r2SCAN gives Na2MgSn [F-43m] a ρ_calc of 3.25 g/cm^3, an energy relative to competing phases of 31 meV atom⁻¹ and a cohesive energy (E_coh) of 2.03 eV/atom.

r2SCAN gives YAgTe2 [Fd-3m, no. 227] a ρ_calc of 6.39 g/cm^3, an energy relative to competing phases of 69 meV atom⁻¹ and a cohesive energy (E_coh) of 3.91 eV/atom. In experiments on YAgTe2 (trigonal, CuScS2 type, P3m1), the density is 6.6 g/cm³ (X-ray).